ScV3O4Cl4 (Fmm2)
functional: r²SCAN+D3(BJ)
average distance from V to its 4 nearest neighbors: 2.029 Å